When Ag2 As2 Cu1 Fe1 O8 (P4̄) is calculated with PBEsol+DMFT, the max. long-lived d moment (PM state) is 3.818 μ_B and the largest instantaneous d-electron local moment is 3.847 μ_B.
We ran PBEsol+DMFT on a Nb2 O6 Ta1(001) slab (P4₂/mnm) (8.7 Å film) and found that its max. long-lived d moment (PM state) is 0.295 μ_B, its largest instantaneous d-electron local moment is 1.458 μ_B and its ratio of the quasiparticle effective mass to the band mass is 1.301.